* (100)-oriented tetragonal ordered Ga0.8Al0.2Sb surface [I-4, tetragonal], t_film = 9.7 Å: HSE06 calculated E_g (direct) 1.215 eV; vs measured: Ga0.8Al0.2Sb (alloy, F-43m): band gap 0.94 eV (300 K, cast ingot, p-type 8.6e17 to 2.8e18 cm-3, optical)
* cubic BaFeO3 [Pm-3m, cubic], Sn_Fe, substituted fraction x = 1/8: HSE06 average DOS within approximately ±0.4 eV of the Fermi level 0.118 states/eV per atom, spin polarization P close to the Fermi level 59.23 %, net μ_spin per cell 28 μ_B, largest local magnetic moment (spin contribution) 3.932 μ_B
* (010)-oriented orthorhombic RbC surface [Pnma, orthorhombic], t_film = 4.7 Å: AM05 VBM depth below vacuum 2.30 eV
* hexagonal V4Pd3 [P6/mmm, hexagonal]: r²SCAN+rVV10 V/N 14.2 A^3/atom
* rhombohedral PbBi2S4 [R-3m, rhombohedral], freestanding sheet, 1L: SCAN VBM depth below vacuum 6.57 eV
* orthorhombic Ti2Nb6GaB7 [Fmm2, orthorhombic], dopant pair: middle: r2SCAN a-axis lattice constant 6.675 Å, lattice parameter b 12.78 Å, unit cell dimension c 17.74 Å, d_min(Ga–Ga) 3.020 Å
* (10-10)-oriented trigonal LiGaPb2O6 surface [P-31m, trigonal], t_film = 14.0 Å: HSEsol calculated E_g (direct) 1.267 eV
* (11-20)-oriented trigonal Lu2O2Se surface [P-3m1, trigonal], t_film = 5.6 Å: r2SCAN VBM depth below vacuum 4.43 eV
* Ti3Ni [Imm2], Al substituting for Ni, 20% Al: BEEF-vdW average DOS within approximately ±0.4 eV of the Fermi level 1.213 states/eV per atom
* tetragonal BaSrCu2S2F2 [P4mm, tetragonal], neutral V_F, vs. pure elements, 32 atoms/cell: r2SCAN formation energy E_f 6.71 eV
* orthorhombic ZrTi2VN4 [F222, orthorhombic], neutral v_Ti (site 2 of 2), simulation box of 32 atoms: r2SCAN average DOS within approximately ±0.4 eV of the Fermi level 0.318 states/eV per atom, spin polarization P close to the Fermi level 5.72 %, net μ_spin per cell 0.891 μ_B, largest local magnetic moment (spin contribution) 1.751 μ_B
* MnCu3Te4 [P-43m], neutral Cu vacancy, 32-atom cell: HSE06 net μ_spin per cell 10.11 μ_B, largest local magnetic moment (spin contribution) 4.044 μ_B
* monoclinic ZrSn3S7Se [Pm, monoclinic], freestanding sheet, 2L: r²SCAN+D3(BJ) cleaving energy 0.31 J/m2
* 2H-SnS2 [P-3m1, trigonal], neutral Sn_i, S-rich environment, 27 atoms per supercell: LDA formation energy E_f 3.15 eV
* (110)-oriented orthorhombic Cu2CdSiS2Se2 surface [Fmm2, orthorhombic], t_film = 11.1 Å: r²SCAN+SOC (remark: doubtful: it includes the strain energy of another functional's geometry) surface energy γ 0.64 J/m2
* hexagonal Pt3In [P6_3/mmc, hexagonal], neutral Pt_In, simulation box of 24 atoms: PBEsol average DOS within approximately ±0.4 eV of the Fermi level 0.902 states/eV per atom
* CrIr2 [Cmcm]: r2SCAN a-axis lattice constant 2.692 Å, lattice parameter b 13.91 Å, unit cell dimension c 4.254 Å, crystal density 18.20 g/cc, mean NN distance 2.627 Å, shortest interatomic distance d_min 2.621 Å
* Ti9Al3CN2 [P-3m1]: LDA (remark: doubtful: it includes the strain energy of another functional's geometry) ΔH_f -0.97 eV atom⁻¹
* tetragonal Sc5Rh4Sn [P4/mmm, tetragonal], neutral Sn_Rh (site 2 of 2), vs. pure elements, 40 atoms/cell: PBEsol formation energy E_f 1.45 eV
* ZrS2Br2, neutral V_Zr in a sheet, simulation box of 30 atoms: HSE06 thickness between the outermost atoms 4.361 Å, average outward relaxation of the first-neighbor shell around the defect -0.025 Å, max. displacement of host atoms 0.659 Å
* orthorhombic Sc3Zr [Pmmn, orthorhombic]: r2SCAN V/N 24.3 A^3/atom
* orthorhombic NiCu5Al6 [Cmmm, orthorhombic], neutral V_Al (next to 6 Al, 6 Cu and 2 Ni), vs. pure elements, 36 atoms/cell: optB86b-vdW (remark: doubtful: it includes the strain energy of another functional's geometry) formation energy E_f 0.62 eV
* Hf2VPt [P4/mmm]: r2SCAN ΔH_f -0.56 eV atom⁻¹
* Nb4V2Mo3 [P-3m1], (0001) surface, 16.3 Å film: r2SCAN mean NN distance 2.638 Å, film thickness (nucleus to nucleus) 14.87 Å, shortest interatomic distance d_min 2.464 Å
* (010)-oriented monoclinic NaO2Cl surface [C2/c, monoclinic], t_film = 12.9 Å: HISS VBM depth below vacuum 6.03 eV
* hexagonal Mg2RhGa [P6_3/mmc, hexagonal], Si_Ga, substituted fraction x = 1/8: r²SCAN+SOC (remark: doubtful: it includes the strain energy of another functional's geometry) ΔE_sub -0.33 eV
* CdHgZn2Te3Se [Pm]: r2SCAN hole conductivity effective mass (directional harmonic mean) 0.205 m0, enthalpy of mixing ΔH_mix from the Pm end members CdHgZn2Te4 and CdHgZn2Se4 -5.046 meV/atom
* (110)-oriented tetragonal In2GeS surface [I-42d, tetragonal], t_film = 6.3 Å: sX-LDA (remark: doubtful: it includes the strain energy of another functional's geometry) surface energy γ 0.59 J/m2
* Ga6P2As3Sb [Pm], Si substituting for Ga (next to 1 As and 3 P), 1 in 12: HSE06 calculated largest energy gap near the Fermi level 0.522 eV, calculated E_LUMO − E_HOMO 0.000 eV
* (100)-oriented tetragonal CaCuPtGe2 surface [I-4m2, tetragonal], t_film = 8.4 Å: HSE06 work function 3.98 eV
* orthorhombic ordered HfS0.5Se1.5 [Pmn2_1, orthorhombic], freestanding sheet, 2L: r²SCAN+D3(BJ) (remark: doubtful) electron affinity χ 4.99 eV
* (100)-oriented tetragonal Y4SiAs2Se surface [I-4m2, tetragonal], t_film = 5.7 Å: r²SCAN+D3(BJ) (remark: doubtful: it includes the strain energy of another functional's geometry) surface energy γ 0.89 J/m2